First-principles data

A Si atom (in SiH3; bonded to 3 H, and to Si of the surface) of the adsorbed product of the step Si-H* + SiH3(NiPr2) → Si-SiH3* + HNiPr2 on hydrogen-passivated Si(100)-2×1 surface with a single H on every dimer atom (coverage 0.85 per nm²) was studied in r2SCAN+rVV10 (remark: the product may have lower forms), where its Si–H bond length equals 1.49 Å, its d(Si–Si) to the surface equals 2.34 Å and its z − z(top heavy atom of the adsorbate-free surface) equals 2.2 Å.